First-principles data

tetragonal Li3InSc8Ni4 in I4/mmm, no. 139
functional: GGA-PBEsol
atomic volume: 18.4 Å3/atom

monoclinic ordered In2.5Ga0.5NAs2 in Cm, no. 8, -2% biaxial strain in the (010) plane
functional: PET-OMAD-S (machine-learned potential)
atomic volume: 22.1 Å3/atom

Ta5Sn2C3 in R-3m
functional: MS-PBEl
DOS near EF (about ±0.2 eV): 0.453 states/eV per atom

tetragonal Pt2RhCo4Ni in P4/mmm, no. 123
functional: vdW-DF-C09
DOS near EF (about ±0.2 eV): 1.256 states/eV per atom
DOS spin polarization near EF: -45.41 %
maximum local spin moment: 1.715 μ_B

triclinic ordered Si0.5Ge1.5N2O in P1, no. 1, +3% biaxial strain in the (001) plane
functional: GGA-PBEsol
atomic volume: 13.9 Å3/atom

tetragonal CaScIn6 in P4/mmm, no. 123
functional: PET-OMat-S (machine-learned potential)
bulk modulus: 44 GPa

rhombohedral LuAlH6 in R-3m, no. 166
functional: WC
calculated bandgap: 1.78 eV

orthorhombic Li2O in Pnma, no. 62, +0.75% uniaxial strain along [001]
functional: LDA
calculated minimum direct energy gap: 5.717 eV